DFT results

Formula & Space group & Case & Functional & Average DOS within approximately ±0.4 eV of the Fermi level [states/eV per atom] \\
\hline
Hf3AlN & Cmcm & W substituting for Hf (15-fold site), 1 in 18 & OFR2 & 0.464 \\